DFT results

monoclinic HfO2 (space group P21/c), Si on Hf's site next to interstitial Cu, charge -1, atom: O with 1 Si at 1.69 Å and 2 Hf at 2.09 to 2.15 Å, 1.7 Å from the defect / PBEsol ΔSCF on r2SCAN geometries (remark: such values missed their lab check) / O 1s XPS chemical shift vs. the equivalent site in the defect-free crystal: 0.51 eV / O 1s BE shift referenced to the mean over O sites in the pristine host: 0.28 eV
amorphous ternary oxide containing indium and gallium in a mole ratio of 2 to 1, hydroxyl's O at interstitial H (charge -1; with two electrons trapped on metals) / HSE06 ΔSCF on r2SCAN geometries (remark: a learned potential made the glass; without the cell's charged background, about 0.2 eV higher per unit of positive charge; most sites may ionize in a larger cell; some sites aren't minima in HSE06; some sites include a lasting rearrangement of the glass; most sites are probably less stable than at charge +1) / relative O 1s binding energy (O mean in the defect-free film set to zero), mean across the 4 sites with 1 In + 1 Ga coordination: 1.29 eV
amorphous ternary oxide containing indium and zinc in a mole ratio of 5 to 1, O atom (neighbours Zn at 1.95 Å (which has 4 O), In at 2.16 Å (5 O), In at 2.17 Å (6 O), In at 2.47 Å (5 O)), melt-quench model no. 5, without defects / HSE06 ΔSCF on r2SCAN geometries (remark: not checked against measurements; a learned potential made the glass) / O 1s XPS binding energy shift vs. the mean over O atoms in the defect-free film: 0.31 eV
amorphous ternary oxide containing indium and zinc in a mole ratio of 1 to 2, O atom (neighbours Zn at 2.00 Å (which has 4 O), Zn at 2.05 Å (4 O), In at 2.20 Å (6 O), In at 2.22 Å (5 O)), melt-quench model no. 7, without defects / HSE06 ΔSCF on r2SCAN geometries (remark: not checked against measurements; a learned potential made the glass) / O 1s XPS binding energy shift vs. the mean over O atoms in the defect-free film: -0.23 eV